DFT results

PBE gives Ba3HfZr2O9 (Cmmm) (-3% biaxial strain in the (001) plane) (remark: doubtful) a harmonic mean of the directional hole effective masses of 1.151 m0.